Compound	Symmetry	Method	Result
La6AsTe3S2	C2/m	r²SCAN+rVV10	lightness (L*) 47; colour parameter a* -4; CIELAB b* -12; colour coordinate C* (CIELAB) 12
rhombohedral V5Ga2C3	No. 166	r2SCAN	avg. Bader charge (V) 1.29 e; avg. Bader charge (Ga) -0.62 e; avg. Bader charge (C) -1.73 e